Computed values

formula	space group	case	theory	remark	energy of formation [eV]
tetragonal La<sub>2</sub>MnRh<sub>4</sub>Ge<sub>3</sub>	P-4m2	neutral La vacancy, 30-atom cell, from the pure elements	r2SCAN+rVV10	not the ground state; doubtful: it includes the strain energy of another functional's geometry	4.54